Crystal	Symmetry	System	Functional	Result
SrCuF₆ (strontium copper fluoride)	C2/m	on the lattice of CaCuF6	WC	average DOS within approximately ±0.2 eV of the Fermi level 0.499 states/eV per atom
Mn-In compound Mn₅In	Cmmm	+2% uniaxial strain along [010]	DFT-PBEsol	average DOS within approximately ±0.2 eV of the Fermi level 0.982 states/eV per atom; spin polarization near the Fermi level 2.43 %; maximum atom-resolved spin moment 3.120 μ_B; strain energy per atom 1.950 meV/atom; uniaxial stress σ (positive in tension) 2.719 GPa
Co₂PtGeSi₂	Amm2	-	DFT (LDA)	average DOS within approximately ±0.2 eV of the Fermi level 0.535 states/eV per atom
Mn-Fe-Co-Ni compound MnFe₃Co₂Ni₂	Amm2	at 15 GPa	SOGGA11	average DOS within approximately ±0.2 eV of the Fermi level 1.366 states/eV per atom; spin polarization near the Fermi level 20.09 %; maximum atom-resolved spin moment 1.848 μ_B
SrAg₄Ge₃ (strontium silver germanide)	P4/mmm	-	rev-vdW-DF2	average DOS within approximately ±0.2 eV of the Fermi level 0.370 states/eV per atom
Ag-In-Sn compound AgInSn	P4mm	at 4 GPa	DFT-PBEsol	average DOS within approximately ±0.2 eV of the Fermi level 0.423 states/eV per atom
Ta-Mo-Co-Al compound Ta₃MoCo₃Al	P-6m2	-	vdW-DF3-opt1	average DOS within approximately ±0.2 eV of the Fermi level 0.810 states/eV per atom
AsS₂	P6₃/mmc	-	HSE12s	average DOS within approximately ±0.2 eV of the Fermi level 0.459 states/eV per atom
Hf5In	Cmmm	-	DFT-PBEsol	average DOS within approximately ±0.2 eV of the Fermi level 1.088 states/eV per atom
Hf-Mn-Ga compound Hf₂Mn₃Ga	R-3m	at 20 GPa	vdW-DF-cx	average DOS within approximately ±0.2 eV of the Fermi level 0.921 states/eV per atom
C11b Cr2Al	I4/mmm	+2% uniaxial strain along [100], other dimensions held	MS-B86bl	average DOS within approximately ±0.2 eV of the Fermi level 0.777 states/eV per atom; Fermi velocity averaged over the Fermi surface 3.015 10⁵ m/s
ZrNiCuSi₂ (zirconium nickel copper silicide)	I-4m2	-	DFT-PBEsol	average DOS within approximately ±0.2 eV of the Fermi level 0.276 states/eV per atom; Hill shear modulus 92.03 GPa; Hill-averaged Young's modulus 234.8 GPa; second-order elastic constant C11 267.0 GPa; second-order elastic constant C12 111.9 GPa; second-order elastic constant C13 131.1 GPa